Computed values

When the (101) surface of WSi2 (space group I4/mmm) (outer planes as cut: Si/Si/W/Si at depths of 0.0/1.0/2.0/3.0 Å, axes: 3.2 × 3.2 × 7.9 Å) is calculated with r2SCAN+rVV10//rev-vdW-DF2 (remark: not checked against measurements), the surface energy σ (at mid-range chemical potentials) is 3.12 J/m^2.
We ran PBEsol on r2SCAN+rVV10 geometries on a free-standing HfO$_{2}$ slab (parent phase: polar orthorhombic Pca21, orientation: (110), cation layers: 8) (polar axis c, with 3 × (O replaced by 2 F) on each face per 36 Å² cell) (remark: not checked against measurements; it may have no barrier to the lower form; only metastable) and found that its surface energy σ (mean of both faces, relative to the crystal and free HF and H2O at 0 K) is -0.83 J/m^2, its E$_{form}$ referenced to monoclinic P21/c bulk and free molecular HF and H$_{2}$O at 0 K is -176.1 meV per cation, its formation energy of the F-substituted slab from the clean slab and HF with loss of H$_{2}$O, per O replaced by 2 F (negative if favourable) is -1.907 eV and its absolute difference in E$_{vac}$ between the top and bottom surfaces is 0.00 eV.
When a freestanding (010)-oriented monoclinic ZrO$_{2}$ (P21/c) thin film with a thickness of 6 cation layers (with 4 H2O taken up on each face per 27 Å² cell) is calculated with r2SCAN+rVV10 (remark: this method missed its lab check), the surface energy σ (mean of both faces, relative to the crystal and free H2O at 0 K) is -1.08 J/m^2 and the mean H$_{2}$O uptake energy per molecule, relative to the adsorbate-free film (negative if downhill) is -1.122 eV.
We ran r2SCAN+rVV10 on a freestanding (001)-oriented brookite (Pbca) TiO$_{2}$ film 3 cation layers thick (indexed on a 9.2 × 5.4 × 5.1 Å cell, bare) (remark: not checked against measurements; it may have no barrier to the lower form; only metastable) and found that its surface energy σ (mean of both faces) is 1.50 J/m^2, its E$_{rel}$ with respect to the lowest minimum located for this film is 86 meV per cation and its absolute difference in E$_{vac}$ between the top and bottom surfaces is 0.00 eV.
When a freestanding Hf$_{0.5}$Zr$_{0.5}$O$_{2}$ membrane with (001) faces and 5 cation layers, derived from the tetragonal P42/nmc polymorph (indexed on a 3.6 × 3.6 × 5.2 Å cell, Hf and Zr in alternate planes, bare) is calculated with LDA on r2SCAN+rVV10 geometries (remark: not checked against measurements), the surface energy σ (mean of both faces) is 1.70 J/m^2, the energy above the bulk monoclinic (P21/c) polymorph is 626.8 meV per cation, the energy of the parent bulk crystal relative to the bulk monoclinic (P21/c) phase is 84.5 meV per cation and the absolute difference in E$_{vac}$ between the top and bottom surfaces is 0.01 eV.
When a freestanding (11$\bar{2}$0)-oriented film of wurtzite ZnO (P63mc, 6 cation layers thick) (bare) is calculated with r2SCAN+rVV10 (remark: not checked against measurements), the surface energy σ (mean of both faces) is 1.35 J/m^2, the energy relative to bulk wurtzite (P63mc) is 408.0 meV per cation and the absolute difference in E$_{vac}$ between the top and bottom surfaces is 0.01 eV.
When the (311) surface of CoSi2 (space group Fm-3m) (outer planes as cut: Si/Si/Co/Si at depths of 0.0/0.8/1.2/1.6 Å) is calculated with r2SCAN+rVV10//rev-vdW-DF2 (remark: not checked against measurements), the surface energy σ (at mid-range chemical potentials) is 2.17 J/m^2.
We ran PBEsol on r2SCAN+rVV10 geometries on a free-standing θ-Al$_{2}$O$_{3}$(001) slab (C2/m) with 6 cation layers (indexed on a 11.8 × 2.9 × 5.6 Å cell, 2×1 cell, with 3 H2O taken up on each face per 34 Å² cell) (remark: the same calculation in r2SCAN+rVV10 missed its lab check) and found that its surface energy σ (mean of both faces, relative to the crystal and free H2O at 0 K) is -0.53 J/m^2 and its mean H$_{2}$O uptake energy per molecule, relative to the adsorbate-free film (negative if downhill) is -2.052 eV.